First-principles data

Within r2SCAN + transition-state theory with r2SCAN vibrations, a V_Al center in cubic Al₂Y (Fd3̄m) (remark: this method missed its lab check on diffusion in compounds) is found to have a log10 of the defect diffusion coefficient in cm²/s at 300 °C of -10.2.

a missing-atom defect in the (310) surface of a bcc W crystal (ideal bulk termination) was studied in r2SCAN + transition-state theory with r2SCAN vibrations (remark: this method missed its lab check on pure metals' adatoms), where its log10 of the defect diffusion coefficient in cm²/s at 300 °C perpendicular to [001] equals -25.5, its log10 of the mass-transport surface diffusion coefficient multiplied by layer thickness (δD, cm³/s) at 100 °C, ⊥ [001] equals -50.7, its log10 of the mass-transport surface diffusion coefficient multiplied by layer thickness (δD, cm³/s) at 300 °C, ⊥ [001] equals -36.1 and its log10 of the mass-transport surface diffusion coefficient multiplied by layer thickness (δD, cm³/s) at 400 °C, ⊥ [001] equals -32.0.

Cu vacancy in CuAl (C2/m) (cell with β = 125°) was studied in PBEsol + transition-state theory with r2SCAN vibrations (remark: the same calculation in r2SCAN missed its lab check on diffusion in compounds), where its base-10 logarithm of the a-axis defect diffusivity in cm²/s at 300 °C equals -12.2.

A V_Au center in cubic purple plague (AuAl₂) (Fm3̄m) was studied in r2SCAN + transition-state theory with r2SCAN vibrations (remark: this method missed its lab check on diffusion in compounds), where its log10 of the defect diffusion coefficient in cm²/s at 300 °C equals -17.7.